Computed values

an independent-particle absorption spectrum (r²SCAN, shifted to HSE06's gap) run on Cl4In2MgO2 (C2/m, #12), gap: HSE06, wavelength: 589, thickness: 500 finished: Abbe value = 35.8